First-principles data

Formula & Case & Functional & Remark & Result \\
\hline
AlCl adlayer on Al-terminated Al$_3$Ta(110) & 1.4 nm² cell & rev-vdW-DF2 & not checked against measurements; lies above a mixture of thinner and denser layers in rev-vdW-DF2 & E$_{ads}$ per adsorbate at 2.9 nm⁻² (average, negative = bound) -1.83 eV \\
Mo(321) slab with a CO adsorbate layer & 1.11 nm² cell & rev-vdW-DF2 & the surface itself rearranges; at best metastable in rev-vdW-DF2; a forced packing, past saturation; lies above a mixture of thinner and denser layers in rev-vdW-DF2 & E$_{ads}$ per adsorbate at 18.9 nm⁻² (average, negative = bound) -1.12 eV \\